{"compound": "P at the Σ13 symmetric tilt grain boundary of hcp Ru with boundary plane (31-40) and tilt axis [0001]", "system": "substituting on the most compressed Ru site, one solute atom per 0.83 nm²", "method": "r²SCAN", "remark": "this method missed its lab check", "segregation energy ΔE_seg from a bulk Ru substitutional site (negative if bound) [eV]": -1.55}